Calculated properties

Ru(0001), with a full layer of H in fcc hollows, surface Ru atom (bonded to 3 H and 9 Ru, and to Al of the adsorbate; level with the adsorbate-free surface's top heavy atom) beside intact adsorbed AlH3(NMe3), coverage 0.99 per nm² by PBEsol ΔSCF on r²SCAN+rVV10 geometries (remark: its lab check passed, but had no case like this) => binding energy of the Ru 3d5/2 photoemission line (zero at the Fermi level, calibrated using one measured line) 279.57 eV, Ru 3d5/2 core-level shift with respect to the substrate line -0.42 eV